Calculated properties

Within HSE06, Ir at the Al position in wurtzite aluminium nitride [P63mc] (charge +1, spin 1/2, about C1 symmetry, nucleus: Al with 4 N at 1.88 to 1.92 Å, 3.23 Å from the atom with the most spin) is found to have a ²⁷Al nuclear quadrupole coupling constant (NQCC) of -2.24 MHz, a nuclear quadrupole coupling asymmetry η of 0.68, a site spin magnetisation (Voronoi-cell integration) of 0.004 electrons, an integrated s spin density inside the atomic PAW sphere of 0.001 electrons, an atomic p spin population ρp (PAW sphere) of 0.002 electrons and a Nd↑ − Nd↓ in the atom's PAW sphere of 0.001 electrons.